r2SCAN meta-GGA run on Mo2CoP (space group Amm2) finished: formation energy from the elements = -0.24 eV per atom